DFT results

| Compound | Symmetry | Case | Theory | Remark | Result |
|---|---|---|---|---|---|
| CoMnS3 | P21/m | (010)-oriented surface, 11.4 Å thick | r²SCAN | doubtful | surface formation energy 0.86 J m-2 |
| Ra3Mg2Sb4 | C2/m | bismuth replacing antimony (BiSb) (3-fold site), site fraction 1/16 | r2SCAN0 | doubtful | theoretical maximum bandgap in the neighbourhood of the Fermi energy 0.816 eV; theoretical ε(lowest unoccupied) − ε(highest occupied) 0.816 eV |
| Hf3Zr2Mn | Cmmm | (100)-oriented surface, 9.7 Å thick | r²SCAN | - | surface formation energy 1.78 J m-2 |
| MnCu4S5 | I-4 | (100)-oriented surface, 16.2 Å thick | GGA-PBEsol | - | nearest-neighbor distance averaged over all atoms 2.156 Å; geometric slab thickness excluding atomic radii 14.98 Å; closest atom–atom distance 2.045 Å |
| Fe5CoNi4 | P4/mmm | - | MS-B86bl | - | density of states N(E) averaged over approximately E_F ± 0.4 eV 0.681 states/eV per atom; spin polarisation near the Fermi level -46.52 %; largest local spin magnetic moment μ_spin 2.733 μB |
| Cr3Ir | Pm-3n | Ti substituting for Ir, 1 in 8 | HSE | - | density of states N(E) averaged over approximately E_F ± 0.4 eV 0.856 states/eV per atom |
| SrAl2Te4 | I422 | (100)-oriented surface, 8.2 Å thick | r²SCAN | - | surface formation energy 0.18 J m-2 |
| BiAlO3 | Pnma | (100) surface, 10.8 Å film | BEEF-vdW | - | IP 5.90 eV |